Calculated properties

glassy Ta–Si–Zr–O (16.5 at.% Ta, 7.6 at.% Si, 6.4 at.% Zr and 69.4 at.% O) by r2SCAN+rVV10 (remark: a learned potential made the glass) -> harmonic heat capacity at 100 K 0.148 kJ/(kg K), harmonic heat capacity at 150 K 0.221 kJ/(kg K), harmonic heat capacity at 200 K 0.279 kJ/(kg K), harmonic heat capacity at 250 K 0.324 kJ/(kg K), harmonic heat capacity at 300 K 0.359 kJ/(kg K), harmonic heat capacity at 400 K 0.407 kJ/(kg K)
amorphous Ga41In31Ge15Sn13 oxide by r2SCAN+rVV10 (remark: a learned potential made the glass) -> harmonic heat capacity at 500 K 0.502 kJ/(kg K), harmonic heat capacity at 600 K 0.519 kJ/(kg K)
amorphous Si54La40Ti6 oxide by r2SCAN+rVV10 (remark: a learned potential made the glass) -> harmonic heat capacity at 100 K 0.204 kJ/(kg K), harmonic heat capacity at 150 K 0.296 kJ/(kg K), harmonic heat capacity at 200 K 0.367 kJ/(kg K), harmonic heat capacity at 250 K 0.424 kJ/(kg K), harmonic heat capacity at 300 K 0.469 kJ/(kg K), harmonic heat capacity at 400 K 0.534 kJ/(kg K)
glassy Si–Al–O–N (27.2 at.% Si, 11.7 at.% Al, 39.8 at.% O and 21.4 at.% N) by r2SCAN+rVV10 (remark: a learned potential made the glass) -> harmonic heat capacity at 500 K 0.977 kJ/(kg K), harmonic heat capacity at 600 K 1.04 kJ/(kg K)
glassy TiZnN (atomic ratio Ti:Zn:N = 62:12:26) by r²SCAN (remark: a learned potential made the glass; some cells are partly ordered) -> harmonic heat capacity at 100 K 0.233 kJ/(kg K), harmonic heat capacity at 150 K 0.344 kJ/(kg K), harmonic heat capacity at 200 K 0.418 kJ/(kg K), harmonic heat capacity at 250 K 0.467 kJ/(kg K), harmonic heat capacity at 300 K 0.501 kJ/(kg K), harmonic heat capacity at 400 K 0.541 kJ/(kg K)
glassy AgGeSbTe (atomic ratio Ag:Ge:Sb:Te = 13:19:38:30) by r2SCAN+rVV10 (remark: a learned potential made the glass) -> harmonic heat capacity at 500 K 0.220 kJ/(kg K), harmonic heat capacity at 600 K 0.221 kJ/(kg K)
amorphous Si50B22Zn18Al10 oxide by r2SCAN+rVV10 (remark: a learned potential made the glass; the cells have voids) -> harmonic heat capacity at 100 K 0.275 kJ/(kg K), harmonic heat capacity at 150 K 0.411 kJ/(kg K), harmonic heat capacity at 200 K 0.524 kJ/(kg K), harmonic heat capacity at 250 K 0.619 kJ/(kg K), harmonic heat capacity at 300 K 0.699 kJ/(kg K), harmonic heat capacity at 400 K 0.822 kJ/(kg K)
an amorphous solid of 80.0% TeO2, 20.0% Li2O by moles by r2SCAN+rVV10 (remark: a learned potential made the glass) -> harmonic heat capacity at 100 K 0.205 kJ/(kg K), harmonic heat capacity at 150 K 0.289 kJ/(kg K), harmonic heat capacity at 200 K 0.353 kJ/(kg K), harmonic heat capacity at 250 K 0.400 kJ/(kg K), harmonic heat capacity at 300 K 0.435 kJ/(kg K), harmonic heat capacity at 400 K 0.479 kJ/(kg K)
amorphous Si74Ba26 oxide by r2SCAN+rVV10 (remark: a learned potential made the glass) -> harmonic heat capacity at 100 K 0.227 kJ/(kg K), harmonic heat capacity at 150 K 0.325 kJ/(kg K), harmonic heat capacity at 200 K 0.404 kJ/(kg K), harmonic heat capacity at 250 K 0.469 kJ/(kg K), harmonic heat capacity at 300 K 0.523 kJ/(kg K), harmonic heat capacity at 400 K 0.604 kJ/(kg K)
glassy Si–Na–O (27.5 at.% Si, 11.8 at.% Na and 60.8 at.% O) by r2SCAN+rVV10 (remark: a learned potential made the glass) -> harmonic heat capacity at 500 K 1.00 kJ/(kg K), harmonic heat capacity at 600 K 1.06 kJ/(kg K)
glassy Hf–Si–O (24.3 at.% Hf, 9 at.% Si and 66.7 at.% O) by r2SCAN+rVV10 (remark: a learned potential made the glass) -> harmonic heat capacity at 500 K 0.380 kJ/(kg K), harmonic heat capacity at 600 K 0.396 kJ/(kg K)
amorphous Mg50Al40Si10 oxide by r2SCAN+rVV10 (remark: a learned potential made the glass) -> harmonic heat capacity at 500 K 1.04 kJ/(kg K), harmonic heat capacity at 600 K 1.09 kJ/(kg K)